## monoclinic BaCuSn (C2/m), (1 1 0) surface plane, 8.3 Å film
r2SCAN results
DOS within ~0.2 eV of EF: 0.691 states/eV per atom

## cubic Co2La (Fd-3m)
PBEsol+DMFT results
long-time d-shell moment in the paramagnet (maximum over sites): 0.380 μB
largest unscreened (instantaneous) d-shell local moment: 1.490 μB

## orthorhombic Ag5Al (Cmmm), (0 1 0) surface plane, 6.0 Å film
SOGGA results
remark: doubtful
vacuum work function: 4.39 eV

## orthorhombic MgPd4Pt (Cmmm), neutral palladium vacancy defect (site 1 of 2), 36-atom cell, from the pure elements
HSE06 results
remark: doubtful: it includes the strain energy of another functional's geometry
defect formation energy: 1.45 eV

## orthorhombic Ge3LaY (Cmcm)
PBEsol results
formation enthalpy: -0.81 eV/atom

## CsPdBr3 (C2/m), (010) surface, 10.7 Å film
HSE06 results
theoretical Eg: 2.90 eV

## monoclinic Al5As3Ga3P5 (Cm), silicon atom occupying a gallium lattice site (site 3 of 3), 1 in 6
LDA results
ΔE_sub: 1.27 eV

## monoclinic CaLaN4 (C2), neutral lanthanum vacancy defect, 24-atom cell, from the pure elements
PBEsol results
defect formation energy: 4.34 eV

## rhombohedral In2NTi2 (R-3m), (11-20) surface plane, 6.2 Å film
r2SCAN results
surface energy per unit area: 1.32 J/m^2

## trigonal Cd2RaSb2 (P-3m1), (11-20) surface plane, 12.0 Å film
r2SCAN results
surface energy per unit area: 0.44 J/m^2

## hexagonal Fe3RuTa2 (P6_3/mmc), (10-10) surface plane, 4.1 Å film
r2SCAN results
theoretical Eg: 0.00 eV

## orthorhombic Cd3PbSe2Te2 (Amm2), (0 1 0) surface plane, 10.1 Å film
HSEsol results
theoretical lowest direct bandgap: 2.267 eV